First-principles data

Fe2RhSi (P4/nmm) was studied in r2SCAN, where its lead of parallel spins with both orders on one structure equals 57.6 meV per magnetic atom, its change of the lead of parallel spins for each 1% more volume equals -0.49 meV per magnetic atom, its size of the moments with parallel spins over that in the opposed order equals 1.05 and its excess volume of parallel spins over the opposed order equals -0.15 %.